{"compound": "amorphous SiO2 with 4.1 OH per nm², carrying the product of O-H* + Mo(C6H6)2 → O-Mo(C6H6)(C6H6·H)*", "system": "reaction Mo(C6H6)(C6H6·H)* + H2 → Mo(C6H6·H)(H2)* + C6H6 (with further changes of bonds, with the co-reactant's H-H bond parted), surface cell area 1.45 nm², p = 10 Pa", "method": "transition-state theory on ωB97M-V//r2SCAN+rVV10", "remark": "not checked against measurements; a lower path may exist; from a constrained structure, not a true saddle; one patch of a glass that a learned potential made; the precursor's own reaction is doubtful; the slab has a lower form; with estimated vibrations", "log10 k_fwd (k_fwd in s⁻¹, adsorbed reactant) at 250 °C": -0.5}